1. Ta3 Te2 W1 (Pmma, No. 51): r2SCAN+rVV10 mean atomic volume 21.1 Å^3/atom
2. In5 Na1 Se8 (F-43m, No. 216): r2SCAN+rVV10 formation enthalpy -0.74 eV atom⁻¹